First-principles data

At the rev-vdW-DF2 level, an ordered monolayer of the carboxylic acid C8H8O2 (R-COOH → RCOO* + ½ H2, R = benzyl) on adsorbate-free Ir(111) surface (surface density 4.49 molecules per nm², 2 in each cell) (remark: this kind of calculation missed its lab check; such tilts were far too large) shows a tail tilt ⟨θ⟩ from the surface normal of 58.5 °.
According to rev-vdW-DF2, an ordered monolayer of the carboxylic acid C5H10O2 (R-COOH → RCOO* + ½ H2, R = butyl) on bare Rh(111) (4.6 molecules per nm², 2 per cell) (remark: this kind of calculation missed its lab check; such tilts were far too large) has a tail tilt ⟨θ⟩ from the surface normal of 48.5 °.
At the rev-vdW-DF2 level, an ordered monolayer of the carboxylic acid C5H10O2 (R-COOH → RCOO* + ½ H2, R = butyl) on bare CoSi2(111), ending in a Si-Co-Si trilayer (surface density 5.47 molecules per nm², 2 in each cell) (remark: this kind of calculation missed its lab check; such tilts were far too large; includes a rearrangement of the surface) shows a tail tilt ⟨θ⟩ from the surface normal of 35.5 °.
At the rev-vdW-DF2 level, an ordered monolayer of the phosphonic acid C6H2F5O3P (R-PO(OH)2 → RPO3H* + ½ H2, R = pentafluorophenyl) on bare Ru(0001) (3.17 molecules per nm², 2 per cell) (remark: this kind of calculation missed its lab check; such tilts were far too large) shows a tail tilt ⟨θ⟩ from the surface normal of 3.5 °.